In<sub>6</sub>N<sub>2</sub>P<sub>3</sub>Sb in Pm, monoclinic; DFT-r2SCAN; volume per atom: 23.1 A^3/atom
Ti<sub>3</sub>Mn<sub>5</sub>Co<sub>3</sub>Zn in P3m1, trigonal; DFT-r2SCAN (remark: doubtful: it includes the strain energy of another functional's geometry); heat of formation: -0.05 eV/atom